Calculated properties

- slab of Si0.5Ge0.5(100)-(2×1) with one Cl at each end of every surface dimer, recoil ejection of Cl from the surface, kick 25° from the outward normal at a random open azimuth to the Cl atom, which has 1 Cl-Ge bond to the surface and is outermost, 1.22 nm² cell at 0 K: r2SCAN meta-GGA (remark: Bader's method divides the host's own bonds unreliably) mean Bader charge of the Ge bonded to it (before the kick) 0.40 e